1. WMo [Imma]: r²SCAN volume 16 Å³ per atom
2. RbPb2PBr2 [P-6m2]: PBEsol calculated widest band gap in the vicinity of the Fermi level 0.232 eV, calculated energy of the lowest unoccupied state relative to the highest occupied state 0.232 eV
3. Ge3Si [P3m1]: PBE lattice parameter a 4.012 Å, cell length c 13.17 Å
4. cubic CdSe [F-43m], (1 1 0) surface plane, 11.0-Å-thick slab: LDA calculated electronic band gap 1.0 eV; vs experiment: bulk CdSe (sphalerite, F-43m): band gap 1.7 eV (300 K, direct)